First-principles data

- niobium indium carbide (Nb₂InC) (R3̄m, #166): r²SCAN resistivity times mean free path, ρλ (in the basal plane) 13.84 10⁻¹⁶ Ω m², resistivity times mean free path, ρλ (along c) 13.20 10⁻¹⁶ Ω m²
- CuGa₂LaMg (I4̄m2, #119): GGA-PBEsol resistivity times mean free path, ρλ (in the basal plane) 16.40 10⁻¹⁶ Ω m², resistivity times mean free path, ρλ (along c) 10.96 10⁻¹⁶ Ω m², Poisson's ratio (Hill average) 0.263, longitudinal speed of sound in a polycrystal 4.600 km/s, transverse speed of sound in a polycrystal 2.608 km/s, elastic Debye temperature 318.8 K
- NiAs-type NbS (P63/mmc), started as NiAs type: GAM resistivity times mean free path, ρλ (in the basal plane) 6.908 10⁻¹⁶ Ω m², resistivity times mean free path, ρλ (along c) 7.287 10⁻¹⁶ Ω m²
- Lu₂MoW (P4mm, #99), on the lattice of Sc2WMo: r²SCAN resistivity times mean free path, ρλ (in the basal plane) 12.27 10⁻¹⁶ Ω m², resistivity times mean free path, ρλ (along c) 16.19 10⁻¹⁶ Ω m²
- Ba2SrAu (P4/mmm): DFT-LDA resistivity times mean free path, ρλ (in the basal plane) 20.67 10⁻¹⁶ Ω m², resistivity times mean free path, ρλ (along c) 28.82 10⁻¹⁶ Ω m²
- AuBaGe (P6̄m2, #187): r²SCAN resistivity times mean free path, ρλ (in the basal plane) 12.85 10⁻¹⁶ Ω m², resistivity times mean free path, ρλ (along c) 53.44 10⁻¹⁶ Ω m²
- AlCaSr₂ (P4mm, #99): r²SCAN resistivity times mean free path, ρλ (in the basal plane) 21.07 10⁻¹⁶ Ω m², resistivity times mean free path, ρλ (along c) 15.02 10⁻¹⁶ Ω m²
- AlB₄Ti (P6/mmm, #191), 1 + 1 superlattice: GGA-PBEsol resistivity times mean free path, ρλ (in the basal plane) 11.76 10⁻¹⁶ Ω m², resistivity times mean free path, ρλ (along c) 9.000 10⁻¹⁶ Ω m², Poisson's ratio (Hill average) 0.208, longitudinal speed of sound in a polycrystal 10.62 km/s, transverse speed of sound in a polycrystal 6.450 km/s, elastic Debye temperature 1042 K
- Cu₂Mo (I4/mmm, #139): r²SCAN resistivity times mean free path, ρλ (in the basal plane) 5.533 10⁻¹⁶ Ω m², resistivity times mean free path, ρλ (along c) 11.74 10⁻¹⁶ Ω m²
- AuCuGaLa (R3m, #160), on the lattice of LaNiCuGa: GGA-PBEsol resistivity times mean free path, ρλ (in the basal plane) 9.932 10⁻¹⁶ Ω m², resistivity times mean free path, ρλ (along c) 20.69 10⁻¹⁶ Ω m²
- IrPt (I4₁/amd, #141): GGA-PBEsol resistivity times mean free path, ρλ (in the basal plane) 4.726 10⁻¹⁶ Ω m², resistivity times mean free path, ρλ (along c) 7.856 10⁻¹⁶ Ω m²
- Pt₃Ru (I4/mmm, #139), on the lattice of RuIr3: GGA-PBEsol resistivity times mean free path, ρλ (in the basal plane) 4.735 10⁻¹⁶ Ω m², resistivity times mean free path, ρλ (along c) 8.085 10⁻¹⁶ Ω m²
- MoRhCu2 (P4/mmm): r²SCAN resistivity times mean free path, ρλ (in the basal plane) 5.684 10⁻¹⁶ Ω m², resistivity times mean free path, ρλ (along c) 10.01 10⁻¹⁶ Ω m²
- BaIrLa (P3m1, #156): SOGGA resistivity times mean free path, ρλ (in the basal plane) 32.54 10⁻¹⁶ Ω m², resistivity times mean free path, ρλ (along c) 48.74 10⁻¹⁶ Ω m²
- TiCoAgCu (P4mm), at 4 GPa: GGA-PBEsol resistivity times mean free path, ρλ (in the basal plane) 9.517 10⁻¹⁶ Ω m², resistivity times mean free path, ρλ (along c) 20.75 10⁻¹⁶ Ω m²
- Cu₂LaPt₃ (P6/mmm, #191): GGA-PBEsol resistivity times mean free path, ρλ (in the basal plane) 16.69 10⁻¹⁶ Ω m², resistivity times mean free path, ρλ (along c) 10.70 10⁻¹⁶ Ω m², Poisson's ratio (Hill average) 0.308, longitudinal speed of sound in a polycrystal 4.463 km/s, transverse speed of sound in a polycrystal 2.349 km/s, elastic Debye temperature 304.3 K